Computed values

formula & symmetry & system & functional & result \\
\hline
RuCu2Ag & F-43m & - & PBEsol & net spin moment 0.34 μ_B/atom \\
stannite-type Ag$_{2}$ZnSnS$_{4}$ & - & - & r²SCAN+D3(BJ) & calculated bandgap energy 0.56 eV \\
tetragonal MgAg$_{2}$GeS$_{4}$ & I$\bar{4}$ & - & PET-OMAD-S (machine-learned potential) & G$_{Hill}$ 16.54 GPa; polycrystalline Young's modulus (Hill) 45.56 GPa; elastic stiffness coefficient c$_{11}$ 76.03 GPa; elastic stiffness coefficient c$_{12}$ 56.61 GPa; elastic stiffness coefficient c$_{13}$ 54.01 GPa; elastic stiffness coefficient c$_{33}$ 75.97 GPa \\
tetragonal ordered ZnS$_{0.5}$Se$_{0.5}$ & I$\bar{4}$2d & under biaxial strain of +1% in the (110) plane & r²SCAN+D4 & average volume per atom 21.1 Å³/atom \\
cubic La$_{3}$CAs & Pm$\bar{3}$m & - & LDA & enthalpy of formation -0.39 eV atom⁻¹ \\
tetragonal TiVNi & I4mm & - & HSE06 & calculated bandgap energy 0.00 eV \\
PbZnSn2Se4 & C2/m & - & LDA & enthalpy of formation -0.39 eV atom⁻¹ \\
monoclinic Cr$_{6}$Al$_{2}$GaC$_{3}$ & C2/m & - & PBEsol & enthalpy of formation -0.17 eV atom⁻¹ \\